triclinic Ag3 Cd2 Ge2 Li1 Se6 Te2 [P1] was studied in DFT (PBEsol), where its enthalpy of formation equals -0.32 eV/atom.

Within vdW-DF3-opt2, the tetragonal Mn5 Nb1 V4 (101) surface [P4/mmm] (11.3 Å thick layer) is found to have a work function Φ of 4.28 eV.